Simulation summary

WMo2 [I4/mmm], (001) surface, 9.4 Å film | DFT-PBEsol | density of states within about 0.2 eV of the Fermi energy 0.969 states/eV per atom
Ag, (11-20) film, about 7 Å thick, with Au for the outermost Ag | DFT-PBEsol (remark: doubtful: the k-mesh, or the interpolation on it, may be too coarse) | density of states within about 0.2 eV of the Fermi energy 0.259 states/eV per atom
AuZr₂ [I4/mmm, No. 139] | LDA (VWN) | density of states within about 0.2 eV of the Fermi energy 0.536 states/eV per atom | average band velocity magnitude at EF 4.362 10⁵ m/s
ZrTiSi4 [Pmmn], (010) surface, 3.6 Å film | DFT (LDA) (remark: doubtful) | density of states within about 0.2 eV of the Fermi energy 0.456 states/eV per atom